Computed values

PBEsol predicts that the Au impurity on the (100) surface of Cu (space group Fm-3m) (Au adatom at the step of unreconstructed vicinal (9 -1 1), 11.4 Å wide terraces, one Au every 7.6 Å along the [011] step direction) has a height relative to the unrelaxed step edge of 0.04 angstrom, a lateral offset from the unrelaxed step edge toward the lower terrace of 2.49 angstrom and a shortest gold-copper distance of 2.54 angstrom.